We ran PBEsol on Ge substituting for Al in NbRu2Al (space group Fm-3m) (1 in 8) and found that its density of states N(E) averaged over approximately E_F ± 0.4 eV is 0.260 states/eV per atom.
When the (100) surface of HfAg3 (space group P4/nmm) (6.4 Å film) is calculated with r²SCAN, the average nearest-neighbor distance is 2.839 Å, the film thickness t from the outermost nuclear positions is 5.297 Å and the minimum atomic pair distance r_min is 2.779 Å.